DFT results

transition-state theory on rev-vdW-DF2//r2SCAN+rVV10 predicts that the reaction SnCl2(g) + H* → SnHCl2* (insertion in a surface bond) at a surface Ge atom next to Si on H-covered Si(001)-2×1 (2.36 nm² cell) (remark: not checked against measurements) has a base-10 logarithm of the forward reaction rate (s⁻¹ per vacant site) for the gaseous reactant at 1 Torr and 400 °C of -4.7, a base-10 logarithm of the forward reaction rate (s⁻¹ per vacant site) for the gaseous reactant at 1 Torr and 600 °C of -3.2, a base-10 logarithm of the forward reaction rate (s⁻¹ per vacant site) for the gaseous reactant at 1 Torr and 800 °C of -2.2, a base-10 logarithm of the forward reaction rate (s⁻¹ per vacant site) for the gaseous reactant at 1 Torr and 1000 °C of -1.5, a log10 surface reaction rate constant (s⁻¹, from the adsorbed state, 400 °C) of 2.4 and a log10 surface reaction rate constant (s⁻¹, from the adsorbed state, 600 °C) of 4.7.
r2SCAN+rVV10 predicts that a free-standing (0001) film of 4 cation layers cut from hexagonal (P-3m1) La2O3 (indexed on a 3.9 × 3.9 × 6.1 Å cell, 2×2 cell, with 5 H2O taken up on each face per 53 Å² cell) (remark: not checked against measurements; the film left that phase as it relaxed, and what it became depends on the search; the phase may yet survive in DFT) has a ⟨M–O⟩ bond length of 4-coordinated surface O atoms of 2.50 angstrom, an average Bader charge of 4-fold coordinated surface O of -1.37 e, a ⟨d_M–OH⟩ for surface μ_2-OH of 2.52 angstrom, a mean Bader charge of surface μ_2-OH of -0.76 e, a ⟨d_M–OH⟩ for surface μ_3-OH of 2.50 angstrom and a mean Bader charge of surface μ_3-OH of -0.74 e.